4H-silicon carbide in P6$_3$mc, #186, Os$_{Si}$ defect, 4H polytype, charge +2, spin 1, on the quasi-cubic site of Si, about C3v symmetry, nucleus: Si with 4 C at 1.86 to 1.94 Å, 3.11 Å from the atom with the most spin, mean of 3 alike
functional: PBEsol on HSE06 geometries
remark: the isotropic part lacks core polarization
isotropic ²⁹Si hyperfine coupling a: -21.3 MHz
axial ²⁹Si hyperfine coupling b (A∥ = a + 2b): -2.90 MHz

diamond cubic silicon in Fd$\bar{3}$m, #227, Co$_{i}$ defect, charge 0, spin 1/2, about D3d symmetry, nucleus: Si with 4 Si at 2.36 to 2.37 Å, 3.52 Å from the atom with the most spin, mean of 2 alike
functional: PBEsol on HSE06 geometries
remark: not HSE06's ground state; another electronic state than HSE06's; not a gapped ground state in this method; the isotropic part lacks core polarization
isotropic ²⁹Si hyperfine coupling a: -0.32 MHz
axial ²⁹Si hyperfine coupling b (A∥ = a + 2b): -0.08 MHz

beta-silicon nitride, Ir$_{Si}$ defect, charge 0, spin 1/2, about Cs symmetry, nucleus: Si with 4 N at 1.69 to 1.74 Å, 3.13 Å from the atom with the most spin, mean of 2 alike
functional: HSE06
remark: the isotropic part lacks core polarization
isotropic ²⁹Si hyperfine coupling a: -26.4 MHz
axial ²⁹Si hyperfine coupling b (A∥ = a + 2b): -1.91 MHz

zinc-blende SiGe in F-43m, Cr on Si's site, an ordered alloy, charge -1, spin 3/2, about C3v symmetry, nucleus: Si with 4 Ge at 2.40 to 2.41 Å, 3.91 Å from the atom with the most spin, mean of 6 alike
functional: r²SCAN on HSE06 geometries
remark: may be spin-contaminated; the isotropic part lacks core polarization
isotropic ²⁹Si hyperfine coupling a: -5.63 MHz
axial ²⁹Si hyperfine coupling b (A∥ = a + 2b): 0.21 MHz